DFT results

silver in place of an titanium atom in amorphous Ti42Si8N50 (arithmetic mean over sites) was studied in RPBE on r2SCAN geometries (remark: not checked against measurements; a learned potential made the glass; only 2 sites gave a value; sites were chosen for an easy hop of the host's atom), where its binding energy with an adjacent titanium vacancy, positive when binding is favorable equals -0.23 eV. Ag on Ti's site in amorphous TiB2 (mean over sites) was studied in r2SCAN (remark: not checked against measurements; a learned potential made the glass; some hops differ from the host atom's; sites were chosen for an easy hop of the host's atom), where its binding energy with an adjacent titanium vacancy, positive when binding is favorable equals 0.16 eV and its vacancy-mechanism activation energy referenced to Ti self-diffusion, ΔEm − Eb with Eb positive for attraction equals -1.26 eV. Within r2SCAN, tin in place of an titanium atom in amorphous Ti35Al15N50 (arithmetic mean over sites) (remark: not checked against measurements; a learned potential made the glass; some hops don't start from their lowest state; some hops differ from the host atom's; only 1 site gave a value; sites were chosen for an easy hop of the host's atom) is found to have a binding energy with an adjacent titanium vacancy, positive when binding is favorable of 0.86 eV and a vacancy-mechanism activation energy referenced to Ti self-diffusion, ΔEm − Eb with Eb positive for attraction of -0.92 eV.